DFT results

crystal; space group; system; expt.; functional; remark; result
zinc metagermanate ilmenite; -; zinc-site bismuth, 1/8 substitution; -; HSE06 hybrid DFT; -; "calculated widest gap near the Fermi level 3.125 eV; calculated gap between filled and empty levels 0.000 eV"
Al₂As₅Ga₆P₃; Pm, No. 6; neutral arsenic vacancy (site 1 of 5), 32-atom cell, μ_i = μ_i(pure element); -; HSE06 hybrid DFT; doubtful: it includes the strain energy of another functional's geometry; formation energy 3.6 eV
Mo₂RhTi₂; I4/mmm, No. 139; -; -; DFT (PBEsol); -; density of states within about 0.4 eV of the Fermi level 0.539 states/eV per atom
L12 FePt₃; Pm3̄m, No. 221; platinum-site germanium, 1/24 substitution; -; DFT (PBEsol); not the ground state; "density of states within about 0.4 eV of the Fermi level 1.062 states/eV per atom; spin polarisation near the Fermi level -46.43 %; net spin moment of the cell 33.38 μB; largest spin moment on one atom 3.259 μB"
cubic cesium manganese chloride; -; neutral hydrogen interstitial defect, 30-atom cell, μ_i = μ_i(pure element); -; DFT-LDA; doubtful: it includes the strain energy of another functional's geometry; formation energy 1.2 eV
CdMgSSe; Cm, No. 8; (010) surface plane, 10.4 Å thick; -; HISS; -; ionization potential 7.0 eV
TaVSi2As2; P4mm; -; -; WC; -; density of states within about 0.4 eV of the Fermi level 0.301 states/eV per atom
CHfSZr; P6₃mc, No. 186; neutral hafnium vacancy, 32-atom host supercell; -; MS-PBEl; -; density of states within about 0.4 eV of the Fermi level 0.243 states/eV per atom
Pb₃S₅Zn₂; Cm, No. 8; neutral lead vacancy (site 3 of 3), 30-atom cell, μ_i = μ_i(pure element); -; r²SCAN+SOC; doubtful: it includes the strain energy of another functional's geometry; formation energy 2.4 eV
AuNi₆Zn₅; P2/m, No. 10; -; -; DFT (PBEsol); -; formation energy -0.2 eV per atom
VPtGa; I4mm; -; -; HSE06 hybrid DFT; -; calculated band gap 0.0 eV
BaIn₅Y₄; P4/mmm, No. 123; (101) surface plane, 11.1 Å thick; -; HSE06 hybrid DFT; -; work function 3.2 eV
antifluorite Mg2Ge; Fm-3m; (110) surface, 6.7 Å film; bulk Mg2Ge (fluorite, Fm-3m): smallest direct gap = 1.6 eV (Γ15 to Γ1 transition, from optical spectra); DFT-LDA; doubtful: the gap is so narrow that the bands may be crossed or inverted; calculated smallest direct gap 0.126 eV
AlBiS2; R-3m; (11-20) surface, 5.2 Å film; -; rev-vdW-DF2; -; work function 4.9 eV
Y2Ir4CuP3; P-4m2; neutral P vacancy (4-fold site), 40-atom cell; -; vdW-DF-cx; -; density of states within about 0.4 eV of the Fermi level 0.386 states/eV per atom
CuGa₂Rh₄Y; P4/mmm, No. 123; gallium-site tin (14-fold site), 1/8 substitution; -; MACE-MPA-0 (machine-learned potential); -; substitution energy 0.0 eV
HfNi₂Rh; P4/mmm, No. 123; neutral hafnium vacancy, 32-atom cell, μ_i = μ_i(pure element); -; r2SCAN meta-GGA; -; formation energy 5.1 eV
C₂Ge₃Si₁₁; P1, No. 1; neutral silicon vacancy (site 9 of 11), 32-atom cell, μ_i = μ_i(pure element); -; HSE06 hybrid DFT; doubtful: it includes the strain energy of another functional's geometry; formation energy 1.9 eV
Au₄InSbSn₂; Pmm2, No. 25; -; -; r²SCAN+D3(BJ)-ATM; -; density of states within about 0.4 eV of the Fermi level 0.400 states/eV per atom
alpha-RuP4; P21/c; (010) surface, 9.3 Å film; -; r²SCAN+rVV10; doubtful: it includes the strain energy of another functional's geometry; surface energy 2.2 J/m²
Ag₂GeHgSTe₃; Cm, No. 8; sulfur-site arsenic, 1/4 substitution; -; r2SCAN meta-GGA; -; "lattice constant a 8.797 Å; lattice constant b 8.792 Å; lattice constant c 7.538 Å; mean distance from the doped site to its 3 nearest neighbours 2.490 Å; change in volume per atom 0.265 %"
magnesium tetraphosphide; P2₁/c, No. 14; phosphorus-site antimony (4-fold site), 1/32 substitution; -; MS0; -; "calculated widest gap near the Fermi level 0.901 eV; calculated gap between filled and empty levels 0.901 eV"
AlAs₄Ga₇P₄; R3m, No. 160; neutral gallium antisite on the phosphorus site (site 4 of 4), 48-atom host supercell; -; DFT (PBEsol); doubtful: the moment doesn't fit the electron count, so bands are partly filled on this k-mesh; "net spin moment of the cell 0.893 μB; largest spin moment on one atom 0.109 μB"
Y2Pt5Si2; P4/mmm; Ti substituting for Y (12-fold site), 1 in 8; -; HSE06 hybrid DFT; -; density of states within about 0.4 eV of the Fermi level 0.322 states/eV per atom